Within DFT (PBEsol), RhMg₂ [Cmcm] is found to have a cell volume per atom of 16.2 Å^3/atom.